First-principles data

With LDA, we obtain for Ge3 Y1 (space group Pm$\bar{3}$m) a cell volume per atom of 18.7 A^3/atom. Calculations on Br1 Cl1 Ge1 (space group Pnma) with r2SCAN+rVV10 yield a cell volume per atom of 26.7 A^3/atom.